Calculated properties

compound & symmetry & functional & remark & m_e* [m₀] \\
\hline
TaAlSeCl4 & C2 & GGA-PBEsol & - & 2.03 \\
Rb3SeO4H & P-43m & r2SCAN+D4 & - & 0.89 \\
YScO2S & P4mm & GGA-PBEsol & - & 0.80 \\
Rb2ZnCl4 & I4/mmm & vdW-DF-cx & - & 0.52 \\
ordered ZnS0.8Se0.2 & I-4 & r²SCAN & - & 0.18 \\
K2AcLaS4 & P2/m & HSE & doubtful & 0.62 \\
K2Ba2AsP & P-4m2 & WC & - & 0.24 \\
BaSbBiO6 & P312 & HSE & - & 0.48 \\
Li2YScI8 & C2/m & rVV10 & doubtful & 1.00 \\
Cs2ZrBr6 & P-3m1 & r²SCAN & doubtful & 2.12 \\
CsHgInBr6 & P312 & GGA-PBEsol & - & 0.46 \\
SrBaNI & P-3m1 & GGA-PBEsol & - & 0.82 \\
LiGaSe2 & P3m1 & HSE & - & 0.15 \\
MgCu2GeTe3Se & Cm & HSE & doubtful & 0.31 \\
Ba3In2As3P & C2 & r2SCAN+D4 & - & 0.23 \\
BaHgF4 & P4/mmm & AK13 & - & 0.90 \\
Mg3BN3 & P4/mmm & r²SCAN & - & 0.30 \\
CsLi2SbBr6 & R-3 & r²SCAN & - & 0.89 \\
NaSrTlCl6 & P312 & DFT-LDA & - & 0.58 \\
Ca2ThTe4 & Cmmm & GGA-PBEsol & doubtful & 0.46 \\
ScSeF & P4/nmm & DFT-LDA & - & 0.49 \\
K5AuO2Te & P4/mmm & r²SCAN & - & 0.91 \\
Te4Sb3AsBr4 & Cm & rVV10 & doubtful & 0.22 \\
ScInSb2Se6 & Pm & HLE16 & - & 0.69 \\
ordered ZnS0.75Te0.25 & P3m1 & GGA-PBEsol & doubtful: the gap is so narrow that the bands may be inverted & 0.12 \\
BaBe2P2 & I4/mmm & r²SCAN & - & 0.52 \\
Cs2AgRhCl6 & Fm-3m & r²SCAN & - & 0.46 \\
In2SnS5 & P1 & HISS & - & 0.31 \\
ordered Rb0.2Cs0.2K0.6F & Cm & r²SCAN & - & 0.50 \\
CuGaC4P4 & P-43m & GGA-PBEsol & - & 1.39 \\
ordered TiPtGe0.5Si0.5 & R3m & TASK & - & 0.58 \\
ordered Cd0.5Mg0.5S0.5Se0.5 & Pm & r2SCAN+D3(BJ) & - & 0.21 \\